Simulation summary

amorphous Al63Si37 oxynitride with 50% N; r2SCAN+rVV10 (remark: a learned potential made the glass; this method failed its lab check; its conductivities tend to be low); kAF (T = 600 K) 1.75 W/mK
non-crystalline SiO2–Al2O3–TeO2 (30.2 mol% SiO2, 11.7 mol% Al2O3, 58.1 mol% TeO2); r2SCAN+rVV10 (remark: a learned potential made the glass; this method failed its lab check; its conductivities tend to be low); kAF (T = 100 K) 0.303 W/mK; kAF (T = 150 K) 0.394 W/mK; kAF (T = 200 K) 0.456 W/mK; kAF (T = 250 K) 0.500 W/mK; kAF (T = 400 K) 0.575 W/mK; kAF (T = 500 K) 0.600 W/mK
amorphous La54Y24Al22 oxide; r2SCAN+rVV10 (remark: a learned potential made the glass; this method failed its lab check; its conductivities tend to be low); kAF (T = 100 K) 0.418 W/mK; kAF (T = 150 K) 0.558 W/mK; kAF (T = 200 K) 0.650 W/mK; kAF (T = 250 K) 0.711 W/mK; kAF (T = 400 K) 0.800 W/mK; kAF (T = 500 K) 0.825 W/mK
non-crystalline In14Te86 (at.%); r2SCAN+rVV10 (remark: a learned potential made the glass; this method failed its lab check; its conductivities tend to be low); kAF (T = 600 K) 0.141 W/mK
non-crystalline B42H23N12Si23 (1.703 g/cm3); r2SCAN+rVV10 (remark: a learned potential made the glass; this method failed its lab check; its conductivities tend to be low); kAF (T = 600 K) 0.619 W/mK
non-crystalline Si15Sb30Se55 (at.%); r2SCAN+rVV10 (remark: a learned potential made the glass; this method failed its lab check; its conductivities tend to be low); kAF (T = 100 K) 0.125 W/mK; kAF (T = 150 K) 0.132 W/mK; kAF (T = 200 K) 0.136 W/mK; kAF (T = 250 K) 0.138 W/mK; kAF (T = 400 K) 0.140 W/mK; kAF (T = 500 K) 0.140 W/mK
amorphous Hf63Ti20La17 oxide; r2SCAN+rVV10 (remark: a learned potential made the glass; this method failed its lab check; its conductivities tend to be low); kAF (T = 100 K) 0.386 W/mK; kAF (T = 150 K) 0.535 W/mK; kAF (T = 200 K) 0.650 W/mK; kAF (T = 250 K) 0.734 W/mK; kAF (T = 400 K) 0.871 W/mK; kAF (T = 500 K) 0.914 W/mK
non-crystalline Ge34Te45Se21 (at.%); r2SCAN+rVV10 (remark: a learned potential made the glass; this method failed its lab check; its conductivities tend to be low); kAF (T = 600 K) 0.142 W/mK
amorphous Si36N35C29 at 2.756 g/cm³; r2SCAN+rVV10 (remark: a learned potential made the glass; this method failed its lab check; its conductivities tend to be low); kAF (T = 600 K) 1.63 W/mK
amorphous P5Te49Se46; r2SCAN+rVV10 (remark: a learned potential made the glass; this method failed its lab check; its conductivities tend to be low); kAF (T = 600 K) 0.136 W/mK
non-crystalline TiO2–Al2O3 (78.8 mol% TiO2, 21.2 mol% Al2O3); r2SCAN+rVV10 (remark: a learned potential made the glass; this method failed its lab check; its conductivities tend to be low); kAF (T = 100 K) 0.527 W/mK; kAF (T = 150 K) 0.800 W/mK; kAF (T = 200 K) 1.00 W/mK; kAF (T = 250 K) 1.15 W/mK; kAF (T = 400 K) 1.40 W/mK; kAF (T = 500 K) 1.48 W/mK
non-crystalline ZrO2–La2O3–HfO2–TiO2 (59.9 mol% ZrO2, 13 mol% La2O3, 13.6 mol% HfO2, 13.6 mol% TiO2); r2SCAN+rVV10 (remark: a learned potential made the glass; this method failed its lab check; its conductivities tend to be low); kAF (T = 100 K) 0.440 W/mK; kAF (T = 150 K) 0.616 W/mK; kAF (T = 200 K) 0.742 W/mK; kAF (T = 250 K) 0.831 W/mK; kAF (T = 400 K) 0.970 W/mK; kAF (T = 500 K) 1.01 W/mK
non-crystalline C82H18 (2.378 g/cm3); r2SCAN+rVV10 (remark: a learned potential made the glass; this method failed its lab check; its conductivities tend to be low); kAF (T = 100 K) 0.405 W/mK; kAF (T = 150 K) 0.743 W/mK; kAF (T = 200 K) 1.08 W/mK; kAF (T = 250 K) 1.38 W/mK; kAF (T = 400 K) 2.02 W/mK; kAF (T = 500 K) 2.28 W/mK
non-crystalline Al2O3–SiO2 (37.9 mol% Al2O3, 62.1 mol% SiO2); r2SCAN+rVV10 (remark: a learned potential made the glass; this method failed its lab check; its conductivities tend to be low); kAF (T = 100 K) 0.473 W/mK; kAF (T = 150 K) 0.694 W/mK; kAF (T = 200 K) 0.856 W/mK; kAF (T = 250 K) 0.975 W/mK; kAF (T = 400 K) 1.18 W/mK; kAF (T = 500 K) 1.25 W/mK
non-crystalline As39Se61 (at.%); r2SCAN+rVV10 (remark: a learned potential made the glass; this method failed its lab check; its conductivities tend to be low); kAF (T = 100 K) 0.130 W/mK; kAF (T = 150 K) 0.139 W/mK; kAF (T = 200 K) 0.143 W/mK; kAF (T = 250 K) 0.146 W/mK; kAF (T = 400 K) 0.148 W/mK; kAF (T = 500 K) 0.149 W/mK
amorphous In74Si18Sn8 oxide; r2SCAN+rVV10 (remark: a learned potential made the glass; this method failed its lab check; its conductivities tend to be low); kAF (T = 600 K) 0.793 W/mK